Computed values

Formula & Symmetry & Case & Method & Result \\
\hline
LiBH₄ & P4₂/mnm & - & a learned potential, harmonic, on a structure that the potential relaxed and DFT didn't & lowest optical phonon at Γ (negative if imaginary) by a learned potential 167 cm⁻¹; highest phonon at Γ without the LO shift by a learned potential 2479 cm⁻¹; lowest phonon among the waves that double the cell (negative if imaginary) by a learned potential 53 cm⁻¹; most imaginary phonon (negative, or 0 if there is none) by a learned potential 0 cm⁻¹; top of the phonon spectrum by a learned potential 2480 cm⁻¹; mean phonon frequency by a learned potential 1038 cm⁻¹ \\
SrPtSb & I41md & - & a learned potential, harmonic, on a structure that the potential relaxed and DFT didn't & lowest optical phonon at Γ (negative if imaginary) by a learned potential 60 cm⁻¹; highest phonon at Γ without the LO shift by a learned potential 201 cm⁻¹; lowest phonon among the waves that double the cell (negative if imaginary) by a learned potential 34 cm⁻¹; most imaginary phonon (negative, or 0 if there is none) by a learned potential 0 cm⁻¹; top of the phonon spectrum by a learned potential 206 cm⁻¹; mean phonon frequency by a learned potential 110 cm⁻¹ \\
VAgNa₂Se₄ & I4̄2m & element: Na & a learned potential, harmonic, on a structure that the potential relaxed and DFT didn't & lowest optical phonon at Γ (negative if imaginary) by a learned potential 51 cm⁻¹; highest phonon at Γ without the LO shift by a learned potential 328 cm⁻¹; lowest phonon among the waves that double the cell (negative if imaginary) by a learned potential 19 cm⁻¹; most imaginary phonon (negative, or 0 if there is none) by a learned potential 0 cm⁻¹; top of the phonon spectrum by a learned potential 361 cm⁻¹; mean phonon frequency by a learned potential 136 cm⁻¹ \\
CsK3Te2 & Cmcm & element: Cs & a learned potential, harmonic, on a structure that the potential relaxed and DFT didn't & lowest optical phonon at Γ (negative if imaginary) by a learned potential -46 cm⁻¹; highest phonon at Γ without the LO shift by a learned potential 170 cm⁻¹; lowest phonon among the waves that double the cell (negative if imaginary) by a learned potential -46 cm⁻¹; most imaginary phonon (negative, or 0 if there is none) by a learned potential -46 cm⁻¹; top of the phonon spectrum by a learned potential 175 cm⁻¹ \\
TlCdBaH & P4/nmm & - & PET-MAD, harmonic (on a structure that the potential relaxed and DFT didn't) & lowest optical phonon at Γ (negative if imaginary) by a learned potential 29 cm⁻¹; highest phonon at Γ without the LO shift by a learned potential 663 cm⁻¹; lowest phonon among the waves that double the cell (negative if imaginary) by a learned potential 20 cm⁻¹; most imaginary phonon (negative, or 0 if there is none) by a learned potential 0 cm⁻¹; top of the phonon spectrum by a learned potential 748 cm⁻¹; mean phonon frequency by a learned potential 215 cm⁻¹ \\
ZnAu₂Zr & P4/mmm & - & a learned potential, harmonic, on a structure that the potential relaxed and DFT didn't & lowest optical phonon at Γ (negative if imaginary) by a learned potential 76 cm⁻¹; highest phonon at Γ without the LO shift by a learned potential 177 cm⁻¹; lowest phonon among the waves that double the cell (negative if imaginary) by a learned potential 41 cm⁻¹; most imaginary phonon (negative, or 0 if there is none) by a learned potential -8 cm⁻¹; top of the phonon spectrum by a learned potential 220 cm⁻¹ \\
Sn₃Li & Pm3̄m & - & a learned potential, harmonic, on a structure that the potential relaxed and DFT didn't & lowest optical phonon at Γ (negative if imaginary) by a learned potential 44 cm⁻¹; highest phonon at Γ without the LO shift by a learned potential 202 cm⁻¹; lowest phonon among the waves that double the cell (negative if imaginary) by a learned potential 34 cm⁻¹; most imaginary phonon (negative, or 0 if there is none) by a learned potential 0 cm⁻¹; top of the phonon spectrum by a learned potential 207 cm⁻¹; mean phonon frequency by a learned potential 103 cm⁻¹ \\
Tl₂AuLa & Cmcm & element: La & PET-MAD, harmonic (on a structure that the potential relaxed and DFT didn't) & lowest optical phonon at Γ (negative if imaginary) by a learned potential 31 cm⁻¹; highest phonon at Γ without the LO shift by a learned potential 125 cm⁻¹; lowest phonon among the waves that double the cell (negative if imaginary) by a learned potential -27 cm⁻¹; most imaginary phonon (negative, or 0 if there is none) by a learned potential -28 cm⁻¹; top of the phonon spectrum by a learned potential 130 cm⁻¹ \\
Nb₃Th₂KO₁₂ & Cmc2₁ & - & PET-MAD, harmonic, on a structure that the potential relaxed and DFT didn't & lowest optical phonon at Γ (negative if imaginary) by a learned potential 23 cm⁻¹; highest phonon at Γ without the LO shift by a learned potential 845 cm⁻¹; lowest phonon among the waves that double the cell (negative if imaginary) by a learned potential -35 cm⁻¹; most imaginary phonon (negative, or 0 if there is none) by a learned potential -35 cm⁻¹; top of the phonon spectrum by a learned potential 858 cm⁻¹ \\
AlGaNa₂Si₂ & P6̄m2 & - & PET-MAD, harmonic (on a structure that the potential relaxed and DFT didn't) & lowest optical phonon at Γ (negative if imaginary) by a learned potential 67 cm⁻¹; highest phonon at Γ without the LO shift by a learned potential 494 cm⁻¹; lowest phonon among the waves that double the cell (negative if imaginary) by a learned potential 38 cm⁻¹; most imaginary phonon (negative, or 0 if there is none) by a learned potential 0 cm⁻¹; top of the phonon spectrum by a learned potential 496 cm⁻¹; mean phonon frequency by a learned potential 203 cm⁻¹ \\
Mo₃VLiO₁₂ & R3 & - & a learned potential, harmonic, on a structure that the potential relaxed and DFT didn't & lowest optical phonon at Γ (negative if imaginary) by a learned potential 59 cm⁻¹; highest phonon at Γ without the LO shift by a learned potential 989 cm⁻¹; lowest phonon among the waves that double the cell (negative if imaginary) by a learned potential -42 cm⁻¹; most imaginary phonon (negative, or 0 if there is none) by a learned potential -42 cm⁻¹; top of the phonon spectrum by a learned potential 990 cm⁻¹ \\
BaS₂C₂N₂ & C2/m & - & a learned potential, harmonic, on a structure that the potential relaxed and DFT didn't & lowest optical phonon at Γ (negative if imaginary) by a learned potential 61 cm⁻¹; highest phonon at Γ without the LO shift by a learned potential 2105 cm⁻¹; lowest phonon among the waves that double the cell (negative if imaginary) by a learned potential 29 cm⁻¹; most imaginary phonon (negative, or 0 if there is none) by a learned potential 0 cm⁻¹; top of the phonon spectrum by a learned potential 2155 cm⁻¹; mean phonon frequency by a learned potential 440 cm⁻¹ \\